* Al3P2Sb [Cm]: r²SCAN lowest optical phonon at the zone centre (negative if imaginary) 62.07 cm⁻¹
* Ca2AuAs [Fm-3m]: vdW-DF3-opt2 theoretical smallest direct gap 0.258 eV